Within DFT-r2SCAN, Au(Zr) in ordered Hf0.5Zr0.5O2 (P21, monoclinic) (ordered alloy) (remark: the spin is unsure) is found to have a m_loc(Au), q = -2, PAW-sphere projection of 0.53 μ_B.
Within DFT-r2SCAN, Au(Al) in wurtzite aluminum nitride (remark: the spin is unsure) is found to have a m_loc(Au), q = +1, PAW-sphere projection of 0.76 μ_B, a m_loc(Au), q = 0, PAW-sphere projection of 0.57 μ_B and a m_loc(Au), q = -1, PAW-sphere projection of 0.35 μ_B.